According to r²SCAN, the (110) surface of TaW5 in C2/m, monoclinic (6.0 Å thick) has an E_vac − EF of 4.17 eV.
At the SevenNet-0 (machine-learned potential) level, ordered TiAuAl0.75In0.25 in Imm2, orthorhombic shows an average volume per atom of 17.0 Å³/atom.
At the MACE-MPA-0 (machine-learned potential) level, PtAg3 in I4/mmm, tetragonal shows an elastic stiffness c44 of 53.53 GPa, an isotropic Poisson ratio (VRH) of 0.350, a longitudinal sound velocity vl (polycrystalline) of 3.580 km/s, a shear sound speed (polycrystalline) of 1.721 km/s and a Debye temperature derived from elastic moduli of 223.0 K.
According to GGA-PBEsol, SrV2P4O14 in P-1, triclinic has a max. atomic spin moment ms of 1.621 Bohr magnetons.
At the DD-PBE0 level, the Ir_Sr defect in SrSnO3 (strontium tin oxide) in Imma, orthorhombic (site fraction 1/8) (remark: doubtful: the result may have an error that comes from the set-up or the analysis) shows a max. atomic spin moment ms of 2.249 Bohr magnetons.
According to PBEsol+D3(BJ), the (100) surface of InAl4P2As3 in Imm2 (4.0 Å film) (remark: doubtful: it includes the strain energy of another functional's geometry) has a surface energy γ of 0.90 J m⁻².
According to DFT-LDA, the (11-20) surface of Zr2GaN in R3m, rhombohedral (9.7 Å thick) has an E_vac − EF of 3.27 eV.
At the GGA-PBEsol level, TaNb2Mo3 in P2/m, monoclinic shows a density of electronic states g(E) within roughly 0.4 eV on either side of the Fermi level of 0.703 states/eV per atom.